{"compound": "BaSi₆N₈O", "space_group": "Imm2, No. 44", "system": "at a pressure of 3 GPa", "method": "AM05", "calculated E_gap [eV]": 4.3}
{"compound": "Ta₂GaB", "space_group": "P6₃/mmc, No. 194", "method": "r2SCAN", "calculated E_gap [eV]": 0.0}